Simulation summary

Q: What does harmonic transition-state theory on RPBE//rev-vdW-DF2 give for the reaction AlI3* → AlI2* + I* on Al/Sc-terminated Al3Sc(111) precovered with 16.4 Al per nm² (1.16 nm² cell) (remark: the surface itself rearranges; counts from the reactant's rearranged layer; may be too fast, as any rise to the separated fragments isn't counted)?
A: The log10 of the reaction probability per gas-surface collision at 300 °C is 0.0.